Simulation summary

## m-HfO$_{2}$ (111) slab in vacuum (P21/c, 6 cation layers), unpassivated slab, 1 Si in place of Hf per 49 Å² in-plane cell, dopants in the innermost layers
r²SCAN+rVV10 results
remark: not checked against measurements
mean change on doping in the bond vectors of cation layer 1, counted from the surface, mean of both faces: 0.04 Å
mean change on doping in the bond vectors of cation layer 2, counted from the surface, mean of both faces: 0.08 Å
mean change on doping in the bond vectors of cation layer 3, counted from the surface, mean of both faces: 0.22 Å

## t-HfO$_{2}$ (101) slab in vacuum (P42/nmc, 6 cation layers), planes indexed in a 3.6 Å × 3.6 Å × 5.2 Å cell, no surface passivation, 2 substitutional Nd (Hf site, top cation layer) and 1 vacant O site per 45 Å² cell
r²SCAN+rVV10 results
remark: not checked against measurements; the doped film is only metastable
dopant-induced mean bond-vector change of cation layer 1 (layers counted from the face near the dopants): 0.44 Å
dopant-induced mean bond-vector change of cation layer 2 (layers counted from the face near the dopants): 0.43 Å
dopant-induced mean bond-vector change of cation layer 3 (layers counted from the face near the dopants): 0.11 Å
dopant-induced mean bond-vector change of cation layer 4 (layers counted from the face near the dopants): 0.04 Å
dopant-induced mean bond-vector change of cation layer 5 (layers counted from the face near the dopants): 0.01 Å
dopant-induced mean bond-vector change of cation layer 6 (layers counted from the face near the dopants): 0.01 Å

## m-ZrO$_{2}$ ($\bar{1}$11) slab in vacuum (P21/c, 6 cation layers), Zr-site Al doping in the second metal layer, 2 Al and 1 vacant O site per 44 Å² of film, uncapped
r²SCAN+rVV10 results
remark: not checked against measurements
dopant-induced mean bond-vector change of cation layer 1 (layers counted from the face near the dopants): 0.52 Å
dopant-induced mean bond-vector change of cation layer 2 (layers counted from the face near the dopants): 0.68 Å
dopant-induced mean bond-vector change of cation layer 3 (layers counted from the face near the dopants): 0.30 Å
dopant-induced mean bond-vector change of cation layer 4 (layers counted from the face near the dopants): 0.15 Å
dopant-induced mean bond-vector change of cation layer 5 (layers counted from the face near the dopants): 0.08 Å
dopant-induced mean bond-vector change of cation layer 6 (layers counted from the face near the dopants): 0.06 Å